Formula	Symmetry	Method	Linear coefficient of the conduction edge's spin splitting in HSE06 [eV Å]	Overall share of the conduction edge's spins on one axis in HSE06 [%]	Excess of the least direct gap over the band gap with spin-orbit coupling in HSE06 [eV]	Overall share of the valence edge's spins on one axis in HSE06 [%]	Valley splitting of the valence edge in HSE06 [meV]	Share of Rashba's pattern in the conduction edge's spins in HSE06 [%]
BiF4H12N3Pb3Te4	P3m1, trigonal	HSE06 with spin-orbit coupling	0.94	50	0.01	50	0.000	100
alpha-BiB3O6	C2	HSE06 with spin-orbit coupling	0.73	56	0.26	99	0.000	11
NH4PbF3	R3c	HSE06 with spin-orbit coupling	1.12	50	0.03	50	0.000	100
AsBiSSe2	R3m, rhombohedral	HSE06 with spin-orbit coupling	1.95	50	0.00	50	0.000	100
Bi(OH)Te·2H2O	Cm, monoclinic	HSE06 with spin-orbit coupling	0.16	53	0.00	58	0.000	100
BiCO3	R3m	HSE06 with spin-orbit coupling	0.71	54	0.02	50	0.000	83